Simulation summary

* monoclinic hafnium(IV) oxide [#14], pair made of hafnium-site barium and oxygen-site sulfur (BaHf–SO), charge +2, on the O site with 3 Hf at 2.04 to 2.14 Å, atom: Ba with 9 O at 2.34 to 3.15 Å and 1 S at 3.14 Å, part of the defect: HSE06 ΔSCF on r2SCAN geometries (remark: such values missed their lab check, which had only other elements) Ba 3d core-level binding energy shift relative to substitutional Ba on the Hf site in charge state -2 2.73 eV